DFT results

The reaction SiH3(g) + Cl* → SiH3Cl(g) (abstraction by a radical) at a surface Si atom on Si(111) with chlorine termination (cell area 1.15 nm²) was studied in r2SCAN+rVV10 (remark: not checked against measurements), where its adsorption energy E_ads of the reactant (negative = exothermic) equals -0.15 eV, its reaction energy from separated reactants to separated products equals -0.51 eV, its net energy change for adsorption plus surface reaction, starting from separated reactants and excluding product desorption equals -0.80 eV and its energy cost of releasing the product molecule from the surface into the gas phase equals 0.30 eV.
Within r2SCAN+rVV10, the etch step (*Ge)2(*GeH)GeH + NH3(g) → (*Ge)2GeH(NH2) + *GeH2 (NH3 breaking the Ge-Ge dimer bond) on Ge(100)-(2×1), with one H on each dimer atom (1.28 nm² cell) (remark: not checked against measurements) is found to have an adsorption energy E_ads before reaction (negative = exothermic) of -0.23 eV, an energy of reaction (infinitely separated reactants to product) of 0.34 eV and a reaction energy ΔE at the best site identified (product minus isolated reactants) of 0.28 eV.
The reaction GeCl4(g) → GeCl3* + Cl* (dissociative adsorption) at neighbouring atoms of two dimers in one row (bare Ge and bare Ge) on H/Si(001)-(2×1), H-covered everywhere but the reaction site (2.36 nm² supercell) was studied in rev-vdW-DF2//r2SCAN+rVV10 (remark: not checked against measurements), where its E_ads before reaction (negative = bound) equals -0.38 eV and its E_rxn (product vs. separated reactants) equals -2.63 eV.
Within ωB97M-V//r2SCAN+rVV10, the reaction O-H* + SiMe3(OEt) → O-SiMe3* + EtOH (first ligand exchange) on SiO2(101) surface (α-cristobalite) bearing 4.9 OH/nm² as single silanols (1.63 nm² supercell) (remark: not checked against measurements) is found to have an E_ads before reaction (negative = bound) of -0.87 eV, a reaction energy from separated reactants to separated products of -0.47 eV, an E_rxn with the gaseous product still adsorbed, relative to the separated reactants of -1.33 eV and an E_des (product) of 0.86 eV.
The etch step (*N)2(*NH)Si(OH) + HCl(g) → (*N)2SiCl(OH)···*NH2 (HCl adding across the Si-N back bond (to *NH)) on β-Si3N4(0001) with surface group densities of 6.0 nm⁻² for NH2 and 6.0 nm⁻² for NH (cell area 1.50 nm²) was studied in rev-vdW-DF2//r2SCAN+rVV10 (remark: not checked against measurements), where its adsorption energy E_ads before reaction (negative = exothermic) equals -0.58 eV.
The reaction O-H* + ZrCp(NMe2)3 → O-Zr(C5H5)(NMe2)2* + HNMe2 (first ligand exchange) on hydroxylated monoclinic HfO2(001), with 7.6 bridging OH per nm² (1.06 nm² cell) was studied in ωB97M-V//r2SCAN+rVV10 (remark: not checked against measurements), where its E_ads before reaction (negative = bound) equals -1.55 eV, its reaction energy from separated reactants to separated products equals -2.26 eV, its energy of the separated products relative to the separated reactants, at the best site found equals -2.82 eV and its E_rxn with the gaseous product still adsorbed, relative to the separated reactants equals -1.87 eV.
The ligand transfer O* + CCl4 → O-CCl3* + Cl*, which hands Cl to a top Ti atom (originally bonded to 5 O) on bare rutile TiO2(110) (1.15 nm² cell) was studied in r2SCAN+rVV10 (remark: not checked against measurements; sensitive to the slab's thickness), where its E_ads before reaction (negative = bound) equals -0.73 eV.
The reaction O-H* + In(NMe2)3 → O-In(NMe2)2* + HNMe2 (first ligand exchange) on hydroxylated bixbyite In2O3(111) with 3.4 bridging OH/nm² (1.78 nm² supercell) was studied in r2SCAN+rVV10 (remark: not checked against measurements), where its E_ads before reaction (negative = bound) equals -3.31 eV and its energy of the separated products relative to the separated reactants, at the best site found equals -2.28 eV.
The etch step (*C)3SiH + CF3(g) → (*C)3Si• + CHF3(g) (CF3• taking H) on 4H-SiC(0001), with one H on each top Si atom (0.98 nm² cell) was studied in HSE06-D3(BJ)//r2SCAN+rVV10 (remark: not checked against measurements; on the hexagonally stacked one of this polytype's two terraces), where its adsorption energy E_ads before reaction (negative = exothermic) equals -0.16 eV, its reaction energy from separated reactants to separated products equals -0.71 eV, its energy of reaction from infinitely separated reactants to surface-bound products prior to desorption equals -0.88 eV and its energy required to desorb the volatile reaction product equals 0.17 eV.
Within r2SCAN+rVV10, the reaction PH3(g) → PH2* + H* (dissociative adsorption) at the two atoms of one dimer (bare Si and bare Si) on clean Si(001)-(2×1) with one Sn substituted at the closest like top-layer site that is not bonded to the reaction site (2.36 nm² supercell) (remark: not checked against measurements; the adsorbed state is at another site) is found to have an E_ads before reaction (negative = bound) of -1.43 eV.